Computed values

LAK gives Mg2PdAl (P4/mmm) (-3.6% uniaxial strain along [100], other dimensions held) a calculated energy band gap of 0.00 eV.

HSE06+D3 gives monoclinic ZrSnSSe3 (P21/m) a calculated energy band gap of 1.29 eV.

HSE06 gives monoclinic In3BN2As2 (Cm) a calculated energy band gap of 0.00 eV.

OFR2 predicts that orthorhombic PtZr2Si2 (Immm) has a calculated energy band gap of 0.00 eV.

PBEsol+D3 gives Mg2Hg4SSe5 (P3m1) (-1% biaxial strain in the (0001) plane) a calculated energy band gap of 0.00 eV.

r2SCAN gives monoclinic Ir2Nb (C2/m) a calculated energy band gap of 0.00 eV.

PBEsol predicts that cubic FeCaSrH6 (F-43m) has a calculated energy band gap of 1.26 eV.

r²SCAN-L gives Ag2SiSe3 (P21/c) a calculated energy band gap of 1.01 eV.

M06-HF predicts that monoclinic C6H4ClNO (P21) (under 1.5 GPa pressure) has a calculated energy band gap of 9.12 eV.

HSE06 gives YAgO2 (R-3m) a calculated energy band gap of 3.85 eV.

r²SCAN50 gives orthorhombic AuK4H3 (Fmmm) a calculated energy band gap of 4.71 eV.

r2SCAN predicts that orthorhombic PtFe3Hf4 (Pmmm) (ferromagnetic (100) sheets with alternating magnetization) has a calculated energy band gap of 0.00 eV.

PBEsol predicts that tetragonal Ag2NiY3 (P4/mmm) has a calculated energy band gap of 0.00 eV.

PBEsol predicts that trigonal Al2CuNi3 (P3m1) has a calculated energy band gap of 0.00 eV.

HSE12 gives orthorhombic MnBAsO (Pmc21) (under 6 GPa pressure) a calculated energy band gap of 0.00 eV.

Experimentally, OsCr3 (Pm-3n) has a band gap of 0 eV (A15, a metal, no gap). M06-SX predicts that A15 OsCr3 has a calculated energy band gap of 0.00 eV.